First-principles data

## CdGeIrO6 in P-31c, no. 163
DFT-HSE06 results
calculated electronic band gap: 1.65 eV

## Hg(AsF6)F in P21/c
DFT-HSE06 results
calculated electronic band gap: 4.59 eV